{"formula": "Zr4TiZn5", "sg": "P4/mmm, #123", "xc": "DFT (PBEsol)", "calculated electronic band gap [eV]": 0.00}
{"formula": "Ag3Cu2(110) surface", "sg": "P4mm, #99", "case": "4.0 Å thick film", "xc": "DFT-LDA", "E_vac − EF [eV]": 4.95}